Simulation summary

At the r2SCAN+rVV10 level, the etch step (*N)3Si(OH) + H2O(g) + H2O(g) → (*N)2Si(OH)2 + *NH + H2O(g) (H2O breaking the Si-N back bond, with a second H2O as the proton's relay) on amorphous Si3N4 functionalized with NH2 (4.3/nm²) and NH (4.3/nm²) (at the Si atom initially bonded to one O (1.65 Å) and three N (1.73, 1.78, 1.79 Å), 1.78 Å bond cleaved, 1.16 nm² surface cell) (remark: not checked against measurements; a better way to the gas may need less; its edge-sharing tetrahedra may be unusually reactive; one patch of a glass that a learned potential made; one site of one small amorphous model; the surface is metastable, as it has a lower form) shows a desorption energy of the gas-phase product of 0.54 eV.
According to HSE06-D3(BJ)//r2SCAN+rVV10 with a CCSD(T) cluster correction, the etch step (*O)3SiH + HF(g) + H2O(g) → (*O)2SiHF + *OH + H2O(g) (HF breaking the Si-O back bond, with H2O as the proton's relay) on α-cristobalite SiO2(101) surface with 4.9 Si-H groups per nm² (lateral cell size: 1.63 nm²) (remark: not checked against measurements; a better way to the gas may need less) has a desorption energy of the gas-phase product of 0.45 eV.